compound & symmetry & system & theory & formation energy E_f [eV] \\
\hline
In5NP2As2 & Cm & neutral In vacancy (site 3 of 5), 30-atom cell, from the pure elements & r2SCAN & 3.17 \\
monoclinic AuO & No. 15 & neutral vacancy on the gold sublattice (next to 4 O), 32-atom cell, O-rich & r2SCAN & 1.64 \\